Calculated properties

When ScZr6Zn2 in C2/m, no. 12 is calculated with DFT-r2SCAN, the mean Bader basin volume (Sc) is 13.1 Å³, the mean Bader basin volume (Zr) is 22.0 Å³ and the mean Bader basin volume (Zn) is 23.7 Å³. We ran r²SCAN+U on Ca2ScWO6 in C2/m and found that its mean Bader basin volume (Ca) is 12.0 Å³, its mean Bader basin volume (Sc) is 8.1 Å³, its mean Bader basin volume (W) is 9.5 Å³ and its mean Bader basin volume (O) is 13.4 Å³. When ScZr2Ga9 in P4/mmm, no. 123 is calculated with DFT-r2SCAN, the mean Bader basin volume (Sc) is 11.2 Å³, the mean Bader basin volume (Zr) is 14.9 Å³ and the mean Bader basin volume (Ga) is 18.1 Å³. We ran r²SCAN+rVV10 on Y2BiSe in R-3m, no. 166 and found that its mean Bader basin volume (Y) is 16.8 Å³, its mean Bader basin volume (Bi) is 42.0 Å³ and its mean Bader basin volume (Se) is 33.4 Å³. We ran r²SCAN+rVV10 on Er4OsBr4 in C2/c, no. 15 and found that its mean Bader basin volume (Er) is 17.4 Å³, its mean Bader basin volume (Os) is 34.1 Å³ and its mean Bader basin volume (Br) is 33.7 Å³. When La2Y2CSb2 in I4/mmm, no. 139 is calculated with r²SCAN+rVV10, the mean Bader basin volume (La) is 26.5 Å³, the mean Bader basin volume (Y) is 15.7 Å³, the mean Bader basin volume (C) is 17.9 Å³ and the mean Bader basin volume (Sb) is 44.8 Å³. When Sc2Rh4InGa in P4/mmm, no. 123 is calculated with DFT-r2SCAN, the mean Bader basin volume (Sc) is 9.6 Å³, the mean Bader basin volume (Rh) is 19.1 Å³, the mean Bader basin volume (In) is 15.7 Å³ and the mean Bader basin volume (Ga) is 13.1 Å³. We ran r²SCAN+rVV10 on RbPbBeBr5 in C2/c, no. 15 and found that its mean Bader basin volume (Rb) is 30.0 Å³, its mean Bader basin volume (Pb) is 25.6 Å³, its mean Bader basin volume (Be) is 2.2 Å³ and its mean Bader basin volume (Br) is 41.6 Å³. We ran DFT-r2SCAN on FeCuSb6 in C2/m, no. 12 and found that its mean Bader basin volume (Fe) is 13.5 Å³, its mean Bader basin volume (Cu) is 14.9 Å³ and its mean Bader basin volume (Sb) is 27.8 Å³. When TiAgAl2 in P4/mmm, no. 123 is calculated with DFT-r2SCAN, the mean Bader basin volume (Ti) is 12.8 Å³, the mean Bader basin volume (Ag) is 20.3 Å³ and the mean Bader basin volume (Al) is 15.6 Å³. When K2LiAgF6 in Fm-3m, no. 225 is calculated with DFT-r2SCAN, the mean Bader basin volume (K) is 18.1 Å³, the mean Bader basin volume (Li) is 2.9 Å³, the mean Bader basin volume (Ag) is 11.9 Å³ and the mean Bader basin volume (F) is 14.2 Å³. When Sc4PS4 in I4/m, no. 87 is calculated with DFT-r2SCAN, the mean Bader basin volume (Sc) is 10.4 Å³, the mean Bader basin volume (P) is 30.9 Å³ and the mean Bader basin volume (S) is 26.6 Å³. We ran DFT-r2SCAN on Pd8Ga2As in C2/m and found that its mean Bader basin volume (Pd) is 16.4 Å³, its mean Bader basin volume (Ga) is 11.2 Å³ and its mean Bader basin volume (As) is 13.9 Å³. We ran DFT-r2SCAN on Ta3Ir5 in Cmmm and found that its mean Bader basin volume (Ta) is 12.1 Å³ and its mean Bader basin volume (Ir) is 17.4 Å³. When C17H16ClCuN3O2 in P21, no. 4 is calculated with r²SCAN+rVV10, the mean Bader basin volume (N) is 11.8 Å³, the mean Bader basin volume (H) is 5.9 Å³, the mean Bader basin volume (Cu) is 10.9 Å³, the mean Bader basin volume (C) is 9.7 Å³, the mean Bader basin volume (O) is 15.6 Å³ and the mean Bader basin volume (Cl) is 35.2 Å³. We ran DFT-r2SCAN on PaRhIn5 in P4/mmm, no. 123 and found that its mean Bader basin volume (Pa) is 23.7 Å³, its mean Bader basin volume (Rh) is 21.4 Å³ and its mean Bader basin volume (In) is 23.3 Å³. We ran DFT-r2SCAN on ScZrB4 in Immm, no. 71 and found that its mean Bader basin volume (Sc) is 9.3 Å³, its mean Bader basin volume (Zr) is 12.0 Å³ and its mean Bader basin volume (B) is 9.9 Å³. When Ag2MnPuO6 in P-1, no. 2 is calculated with r²SCAN+U, the mean Bader basin volume (Ag) is 16.5 Å³, the mean Bader basin volume (Mn) is 7.7 Å³, the mean Bader basin volume (Pu) is 13.0 Å³ and the mean Bader basin volume (O) is 11.6 Å³. We ran r²SCAN+rVV10 on C10H10CdCl2N2 in P21/c, no. 14 and found that its mean Bader basin volume (N) is 13.6 Å³, its mean Bader basin volume (H) is 6.2 Å³, its mean Bader basin volume (Cd) is 15.4 Å³, its mean Bader basin volume (C) is 11.1 Å³ and its mean Bader basin volume (Cl) is 31.4 Å³. When C17H11Cl2N3O in P-1, no. 2 is calculated with r²SCAN+rVV10, the mean Bader basin volume (C) is 10.3 Å³, the mean Bader basin volume (H) is 6.2 Å³, the mean Bader basin volume (O) is 17.1 Å³, the mean Bader basin volume (N) is 14.3 Å³ and the mean Bader basin volume (Cl) is 30.2 Å³. We ran DFT-r2SCAN on Ca2Ir2InGe3 in Cm and found that its mean Bader basin volume (Ca) is 13.4 Å³, its mean Bader basin volume (Ir) is 24.3 Å³, its mean Bader basin volume (In) is 22.7 Å³ and its mean Bader basin volume (Ge) is 19.8 Å³. We ran DFT-r2SCAN on LiCaGdSe3 in C2/m and found that its mean Bader basin volume (Li) is 3.9 Å³, its mean Bader basin volume (Ca) is 14.7 Å³, its mean Bader basin volume (Gd) is 17.1 Å³ and its mean Bader basin volume (Se) is 37.1 Å³. When C32H28N2S4 in P-1 is calculated with r²SCAN+rVV10, the mean Bader basin volume (C) is 10.5 Å³, the mean Bader basin volume (H) is 6.3 Å³, the mean Bader basin volume (N) is 13.9 Å³ and the mean Bader basin volume (S) is 25.4 Å³. When PtTe in Cmcm, no. 63 is calculated with DFT-r2SCAN, the mean Bader basin volume (Pt) is 20.8 Å³ and the mean Bader basin volume (Te) is 23.8 Å³.